1. Bi3AlS6 (R3m): rVV10 formation energy from the elements -0.59 eV/atom
2. VB2 (R-3m): DFT (LDA) (remark: doubtful: it includes the strain energy of another functional's geometry) formation energy from the elements -0.67 eV/atom; vs measured: VB2 (hexagonal, P6/mmm): formation enthalpy = -203.9 kJ/mol
3. AsPO<sub>4</sub> (Cmcm, no. 63): DFT-HSE06 formation energy from the elements -1.78 eV/atom
4. NiIn2 (Fm-3m): DFT (LDA) formation energy from the elements -0.20 eV/atom
5. ordered Hg<sub>0.25</sub>Zn<sub>0.75</sub>S (P-43m, no. 215): DFT-r2SCAN formation energy from the elements -0.77 eV/atom
6. Mg<sub>2</sub>Pt<sub>3</sub>Zn<sub>3</sub> (Amm2, no. 38): DFT-HSE06 (remark: doubtful: it includes the strain energy of another functional's geometry) formation energy from the elements -0.74 eV/atom
7. LaCuSb (P6<sub>3</sub>/mmc, no. 194): MACE-MPA-0 (machine-learned potential) formation energy from the elements -0.79 eV/atom
8. SrIn<sub>2</sub>S<sub>4</sub> (I422, no. 97): PET-MAD-S 1.6+D3(BJ) (machine-learned potential) formation energy from the elements -1.32 eV/atom
9. CuInSe<sub>2</sub> (P3m1, no. 156): DFT (LDA) formation energy from the elements -0.34 eV/atom; vs measured: CuInSe2 (I-42d): formation enthalpy = -200 kJ/mol
10. CaAgSeCl (R-3m, no. 166): rVV10 formation energy from the elements -1.49 eV/atom
11. Pd<sub>3</sub>Au<sub>3</sub>Cu<sub>3</sub>InSn<sub>2</sub> (P-1, no. 2): DFT-HSE06 formation energy from the elements -0.32 eV/atom
12. Sr<sub>2</sub>Rh<sub>2</sub>GeSi (P4mm, no. 99): OFR2 (remark: doubtful: it includes the strain energy of another functional's geometry) formation energy from the elements -0.75 eV/atom
13. WMoSiN (Pmm2, no. 25): AM05 (remark: doubtful: it includes the strain energy of another functional's geometry) formation energy from the elements -0.19 eV/atom
14. Cs<sub>6</sub>OS<sub>2</sub> (P-3m1, no. 164): DFT-PBEsol formation energy from the elements -1.03 eV/atom
15. Pb3SSe2 (C2/c): PET-OMat-S (machine-learned potential) formation energy from the elements -0.56 eV/atom
16. Ti<sub>3</sub>MoC<sub>2</sub>N<sub>2</sub> (P4mm, no. 99): SCAN formation energy from the elements -1.24 eV/atom